Computed values

According to GAM, RbAlSi (space group P-6m2, hexagonal) has a bulk modulus of 33 GPa. According to r²SCAN, In2Ga2AlSb5 (space group I-4m2) has a bulk modulus of 49 GPa. At the PBEsol level, Hf2MoPt (space group Fm-3m, cubic) shows a bulk modulus of 196 GPa. According to PBEsol, KLiZnSe2 (space group I-4m2, tetragonal) has a bulk modulus of 29 GPa. At the PET-MAD-S 1.6+D3(BJ) (machine-learned potential) level, CdHg5Se2Te4 (space group C2, monoclinic) shows a bulk modulus of 43 GPa. At the PBEsol level, HfPtSi (space group Pnma) shows a bulk modulus of 210 GPa. At the PET-OMat-S (machine-learned potential) level, Cs2CaMgAs2 (space group P-4m2, tetragonal) shows a bulk modulus of 19 GPa. At the PBEsol level, Hf2Nb3Mo (space group Cmmm, orthorhombic) shows a bulk modulus of 155 GPa.